Sc₂Ba₂O₅ (P4/mbm, no. 127) | HSE06 hybrid DFT | calculated E_gap 4.00 eV
SnCs₂F₄ (I4/mmm, no. 139) | r2SCAN meta-GGA | calculated E_gap 2.48 eV
K2S (P-6) | r2SCAN+rVV10 | calculated E_gap 2.57 eV
InLiSe₂ (I4₁/amd, no. 141) | HSE06 hybrid DFT | calculated E_gap 1.05 eV; vs observed: InLiSe2 (Pna21): band gap = 2.85 eV
ordered GeTe₀.₅S₀.₅ (Pmc2₁, no. 26) | HSE06 hybrid DFT | calculated E_gap 1.10 eV
Ca2Al2SiO7 (Cc) | HSE06 hybrid DFT | calculated E_gap 5.58 eV; vs observed: Ca2Al2SiO7 (tetragonal, P-421m): optical gap = 5.74 eV (powder, host absorption edge, undoped, diffuse reflectance)
Pt₇MgSr₆F₄₂ (R3̄, no. 148) | r2SCAN0 | calculated E_gap 6.24 eV
Mo₃Ce₂O₁₂ (C2/c, no. 15) | HSE06 hybrid DFT | calculated E_gap 2.86 eV